the gas-phase dissociative ionization e⁻ + GeMe3(NEtMe) → GeMe3⁺ + NEtMe + 2 e⁻ | r2SCAN-D4//ωB97X-D3(BJ) (remark: not checked against measurements) | thermochemical threshold energy at 0 K: 9.25 eV